DFT results

| compound | space group | case | method | remark | vacuum work function [eV] |
|---|---|---|---|---|---|
| Mn8N(1 1 1) surface | Fm-3m, cubic | 8.2 Å film | HSE06 | doubtful: this k-mesh is coarse for a metal | 4.49 |